{"compound": "Ca6HfSe2S6", "space_group": "Fm-3m", "method": "LDA", "formation energy referenced to the Fm-3m phases of Ca₆HfS₈ and Ca₆HfSe₈ [meV per atom]": 13.90}